DFT results

DFT (r2SCAN) predicts that LaRh2SnAs (P4/nmm) has a heat of formation of -0.94 eV atom⁻¹.

r²SCAN+U+rVV10 gives MgTiI4 (P2/m) a heat of formation of -1.12 eV atom⁻¹.

r²SCAN+rVV10 predicts that Cs4CmO4 (C2/m) has a heat of formation of -1.91 eV atom⁻¹.

DFT (r2SCAN) predicts that ScRh2Zn (P4/mmm) has a heat of formation of -0.83 eV atom⁻¹.

DFT (r2SCAN) gives Sr2Pd4In3Sn (P-4m2) a heat of formation of -0.69 eV atom⁻¹.

DFT (r2SCAN) gives SrCu5Al7 (Imm2) a heat of formation of -0.27 eV atom⁻¹.

DFT (r2SCAN) gives Ba6IrPd2 (Pnnm) a heat of formation of -0.37 eV atom⁻¹.

Experiment gives BaCN2 (phase not stated) a formation enthalpy of -63.8 kcal/mol (298 K). DFT (r2SCAN) predicts that BaCN2 (P3_121) has a heat of formation of -0.92 eV atom⁻¹.

r²SCAN+rVV10 predicts that Bi2SnS4 (C2/m) has a heat of formation of -0.43 eV atom⁻¹.

DFT (r2SCAN) predicts that Y12Co5Sn (Immm) has a heat of formation of -0.21 eV atom⁻¹.

DFT (r2SCAN) gives PrPdAl (P-62m) a heat of formation of -0.81 eV atom⁻¹.

DFT (r2SCAN) predicts that YFe3Si2 (P6_3/mmc) has a heat of formation of -0.49 eV atom⁻¹.

r²SCAN+rVV10 predicts that ordered Rb0.5K1.5PdP (Pm) has a heat of formation of -0.46 eV atom⁻¹.

DFT (r2SCAN) predicts that V2GaN (P63/mmc) has a heat of formation of -0.86 eV atom⁻¹.

DFT (r2SCAN) predicts that Li6B4O9 (P2_1/c) has a heat of formation of -2.50 eV atom⁻¹.

DFT (r2SCAN) predicts that Ba2Mg3In4 (Cmce) has a heat of formation of -0.36 eV atom⁻¹.

r²SCAN+rVV10 predicts that Na3TlPa2Te6 (C2/m) has a heat of formation of -1.01 eV atom⁻¹.

r²SCAN+rVV10 predicts that C20H14OS (P2_1/m) has a heat of formation of 0.00 eV atom⁻¹.

DFT (r2SCAN) predicts that La3AlSn (C2/m) has a heat of formation of -0.56 eV atom⁻¹.

DFT (r2SCAN) gives ErScO2Se (P21/m) a heat of formation of -3.36 eV atom⁻¹.

DFT (r2SCAN) gives LaYW2C3 (Cm) a heat of formation of -0.30 eV atom⁻¹.

r²SCAN+rVV10 predicts that Ba10N5AtBr4 (R-3m) has a heat of formation of -1.43 eV atom⁻¹.

DFT (r2SCAN) predicts that K2NiMnS4 (Fddd) has a heat of formation of -0.97 eV atom⁻¹.

DFT (r2SCAN) gives CaSnIrO6 (P-31c) a heat of formation of -1.68 eV atom⁻¹.